* VSe5 (Cmcm, no. 63), two-dimensional (2D) nanosheet, 2 layers: HSE06+D3(BJ) (remark: doubtful: the k-mesh, or the interpolation on it, may be too coarse) density of states within about 0.2 eV of the Fermi level 0.048 states/eV per atom
* Fe6Co5Ni, (10-10) film, about 10 Å thick ({211} on the underlying cubic axes), with Pt for the outermost Fe: r2SCAN density of states within about 0.2 eV of the Fermi level 0.563 states/eV per atom, spin polarisation near the Fermi level -54.11 %, largest spin moment on one atom 3.172 μB
* PdAuSn (I4mm, no. 107): r2SCAN density of states within about 0.2 eV of the Fermi level 0.352 states/eV per atom, mean Fermi velocity 9.641 10⁵ m/s
* Ni4ZnAl3 (P4/mmm): AM05 density of states within about 0.2 eV of the Fermi level 0.442 states/eV per atom
* BaMg2Ga6(1 0 0) (Immm, no. 71), 6.5 Å film: HSE06 density of states within about 0.2 eV of the Fermi level 0.440 states/eV per atom
* Pd4P(0 0 1) (I41/a, no. 88), 8.3 Å film: HSE06 density of states within about 0.2 eV of the Fermi level 0.326 states/eV per atom
* BaMg2Ge2 (I4/mmm, no. 139): PBEsol density of states within about 0.2 eV of the Fermi level 0.376 states/eV per atom
* Au2Cu8Si, (100) film, about 13 Å thick (on the ordered crystal's own axes), with Ag for the outermost Au: HSE06 (remark: doubtful) density of states within about 0.2 eV of the Fermi level 0.236 states/eV per atom
* FeNiZn2(1 1 0) (P4/mmm, no. 123), 7.4 Å film: r2SCAN density of states within about 0.2 eV of the Fermi level 0.569 states/eV per atom, spin polarisation near the Fermi level -36.44 %, largest spin moment on one atom 2.937 μB
* W2RuIr4Cu(11-20) (P3m1, no. 156), 6.8 Å film: PBEsol density of states within about 0.2 eV of the Fermi level 1.056 states/eV per atom
* Hf2TiNi(1 1 0) (P4/mmm, no. 123), 4.4 Å film: LDA density of states within about 0.2 eV of the Fermi level 1.122 states/eV per atom
* HfZr4CN4 (Imm2, no. 44): PBEsol density of states within about 0.2 eV of the Fermi level 0.310 states/eV per atom, shear modulus (Hill average) 167.6 GPa, Young's modulus (Hill average) 415.1 GPa, Poisson's ratio (Hill average) 0.238, longitudinal speed of sound in a polycrystal 7.566 km/s, transverse speed of sound in a polycrystal 4.434 km/s
* SrAu2Zn2(1 0 0) (I4/mmm, no. 139), 8.4 Å film: optB86b-vdW (remark: doubtful) density of states within about 0.2 eV of the Fermi level 0.420 states/eV per atom
* TiMoAl2(0 1 0) (Imm2, no. 44), 6.3 Å film: optB88-vdW (remark: doubtful: the average over energy may be far from the value at the Fermi level itself, and can even change the other way) density of states within about 0.2 eV of the Fermi level 0.767 states/eV per atom
* Au6AgIn2, (100)-oriented film, about 9 Å thick: PBEsol density of states within about 0.2 eV of the Fermi level 0.350 states/eV per atom
* CoPt3Ni3 (R3m): LDA density of states within about 0.2 eV of the Fermi level 1.427 states/eV per atom, spin polarisation near the Fermi level -64.76 %, largest spin moment on one atom 1.806 μB
* YHfSb, (100)-oriented film, about 8 Å thick (on the ordered crystal's own axes), with Sc for the outermost Y: r2SCAN density of states within about 0.2 eV of the Fermi level 1.174 states/eV per atom
* Ca3InGa(0 0 1) (Cmcm, no. 63), 10.5 Å film: HSEsol density of states within about 0.2 eV of the Fermi level 0.502 states/eV per atom
* ScW (P4/nmm): HSE06 density of states within about 0.2 eV of the Fermi level 0.586 states/eV per atom, mean Fermi velocity 3.874 10⁵ m/s
* Co5GeSi4 (P4/m, no. 83): LDA density of states within about 0.2 eV of the Fermi level 0.672 states/eV per atom
* SrPdNiGa5(0 1 0) (Imm2, no. 44), 17.8 Å film: PBEsol density of states within about 0.2 eV of the Fermi level 0.413 states/eV per atom
* CaMgAl (P-62m), (10-10) surface, 6.8 Å film: HSE03 (remark: doubtful) density of states within about 0.2 eV of the Fermi level 0.698 states/eV per atom
* ZrNb2WN4(11-20) (P3m1, no. 156), 4.5 Å film: optPBE-vdW density of states within about 0.2 eV of the Fermi level 0.670 states/eV per atom
* La4AuAg2Ga (R-3m), (10-10) surface, 4.6 Å film: SG4 (remark: doubtful) density of states within about 0.2 eV of the Fermi level 1.298 states/eV per atom
* Ru2RhAl3(10-10) (P-3m1, no. 164), 7.3 Å film: mBEEF density of states within about 0.2 eV of the Fermi level 0.514 states/eV per atom
* AuAg8(1 0 0) (I4/mmm, no. 139), 12.9 Å film: PBEsol (remark: doubtful) density of states within about 0.2 eV of the Fermi level 0.262 states/eV per atom
* La3Bi2S(11-20) (P-3m1, no. 164), 8.9 Å film: LDA density of states within about 0.2 eV of the Fermi level 0.435 states/eV per atom
* Co3PtNi2(11-20) (P3m1, no. 156), 7.7 Å film: HSE06 (remark: doubtful: the run may have ended in a false, metastable or unconverged electronic or spin state) density of states within about 0.2 eV of the Fermi level 0.232 states/eV per atom, spin polarisation near the Fermi level 10.99 %
* ZrPt7Ge2 (I4/mmm), (100) surface, 8.0 Å film: r2SCAN density of states within about 0.2 eV of the Fermi level 0.425 states/eV per atom
* NbCoGe(0 0 1) (Pnma, no. 62), 10.6 Å film: vdW-DF3-opt2 density of states within about 0.2 eV of the Fermi level 0.960 states/eV per atom
* TiVMoCo(1 1 0) (F-43m, no. 216), 8.4 Å film: HISS density of states within about 0.2 eV of the Fermi level 0.476 states/eV per atom
* In3Sb2(10-10) (P-3m1, no. 164), 4.2 Å film: HSE06 (remark: doubtful) density of states within about 0.2 eV of the Fermi level 0.602 states/eV per atom